Simulation summary

We ran DFT-r2SCAN on Ga₄BP₄Sb (space group R3m, No. 160) (pressure: 6 GPa) and found that its ΔV/V0 is -6.210 %.
When Al₂PSb (space group P3m1, No. 156) (pressure: 1 GPa) is calculated with DFT-r2SCAN, the ΔV/V0 is -1.409 %.
We ran DFT-r2SCAN on RbMgSbI₆ (space group P312, No. 149) (pressure: 2 GPa) and found that its ΔV/V0 is -12.76 %.
We ran DFT-r2SCAN on Be₂SSe (space group I-42d, No. 122) (pressure: 16 GPa) and found that its ΔV/V0 is -13.02 %.